beta-Si3N4 (space group P6_3/m), point defect Hf(Si), charge-neutral by PBEsol (remark: its small supercell probably lowers the symmetry) → d_Hf–N (3 nearest N) 1.98 angstrom, k_stretch(Hf–N) for the 3 nearest N atoms 19.6 eV/Å², interatomic distance r(Hf–N) to the 4th closest N atom 2.00 angstrom, spring constant along the line from hafnium to the 4th closest nitrogen atom 17.4 eV/Å²